Computed values

## Y3Ag2In intermetallic (space group P4/mmm), (101) surface, 6.8-Å-thick slab
hybrid DFT (HSE06) results
remark: doubtful: it includes the strain energy of another functional's geometry
surface energy: 1.2 J/m²